First-principles data

Within rev-vdW-DF2, the splitting of surface-bound CH3C(O)2CHC(CH3)O into surface-bound acac and one O adatom on the (100) face of iridium (acac: acetylacetonate) is found to have a C-O separation at the saddle point for the dissociating bond of 1.93 Å, an abs(ν_imag) at the TS, rigid slab of 202 cm^-1, a transition-state net Bader charge of the adsorbate of -1.36 e and a zero-point energy correction to the forward activation energy of -0.04 eV.
Within rev-vdW-DF2, CH3O* → CH3* + O* on Si-terminated HfSi(210) (b < c < a) (remark: a structure isn't fully relaxed) is found to have a C-O separation at the saddle point for the dissociating bond of 1.96 Å, an abs(ν_imag) at the TS, rigid slab of 478 cm^-1, a transition-state net Bader charge of the adsorbate of -1.19 e and a zero-point energy correction to the forward activation energy of -0.12 eV.
scission of surface-bound CH3OH into surface-bound CH3 and OH on Mo(321) predosed with Br to 6.3 atoms/nm² (1.11 nm² of surface per periodic cell) was studied in rev-vdW-DF2 (remark: a structure isn't fully relaxed; the layer rearranges into a higher form than its reference, and a lower one may exist; a lower path, on which other bonds change too, may exist), where its C-O separation at the saddle point for the dissociating bond equals 2.37 Å, its abs(ν_imag) at the TS, rigid slab equals 139 cm^-1, its transition-state net Bader charge of the adsorbate equals -0.50 e and its zero-point energy correction to the forward activation energy equals -0.18 eV.
adsorbed CHOH splitting into adsorbed CH and OH on tetragonal MoSi2(110) with Mo/Si termination was studied in rev-vdW-DF2, where its C-O separation at the saddle point for the dissociating bond equals 1.74 Å, its abs(ν_imag) at the TS, rigid slab equals 382 cm^-1, its transition-state net Bader charge of the adsorbate equals -1.52 e and its zero-point energy correction to the forward activation energy equals -0.05 eV.